Simulation summary

[DFT-PBEsol] SnZnN2 in R-3m, No. 166: formation energy = 0.16 eV/atom
[DFT-PBE] Mn3Ba2As2O2 in I4/mmm, No. 139 (remark: not the ground state; doubtful: it includes the strain energy of another functional's geometry): formation energy = -1.23 eV/atom
[DFT-PBE] SrCaRu2O6 in P4/mmm: formation energy = -1.74 eV/atom
[DFT-r2SCAN] TiN2S6 in Fdd2 (remark: doubtful: it includes the strain energy of another functional's geometry): formation energy = 0.01 eV/atom
[DFT-PBEsol] SnHfN2F2 in P-4m2, No. 115: formation energy = -1.63 eV/atom
[DFT-PBE] EuFe2PAs in I4mm: formation energy = -0.77 eV/atom
[PBE+D3(BJ)] WMoSe4 in P-3m1: formation energy = -0.62 eV/atom
[PET-OMat-S (machine-learned potential)] Zr3Nb2WN6 in Cmmm: formation energy = -1.18 eV/atom
[MACE-MPA-0 (machine-learned potential)] HgSiNSb in P3m1: formation energy = 0.34 eV/atom
[PET-MAD-S 1.6 (machine-learned potential)] InGaSeTe in Pbcm: formation energy = -0.47 eV/atom
[DFT-PBEsol] MnAuCoNi5 in Pmmm: formation energy = 0.03 eV/atom
[MACE-MPA-0 (machine-learned potential)] Ag3Na3Tl2Se4 in Cm, No. 8: formation energy = -0.53 eV/atom
[DFT-PBEsol] Sn4InAu3 in P-3m1, No. 164: formation energy = -0.14 eV/atom
[PET-MAD-S 1.6 (machine-learned potential)] ordered GaP0.4As0.6 in R3m, No. 160: formation energy = -0.46 eV/atom
[DFT-PBEsol] SrCaHf2O6 in P4/mmm: formation energy = -3.41 eV/atom
[DFT (LDA)] AlB2N3 in R32, No. 155 (remark: doubtful: it includes the strain energy of another functional's geometry): formation energy = -0.99 eV/atom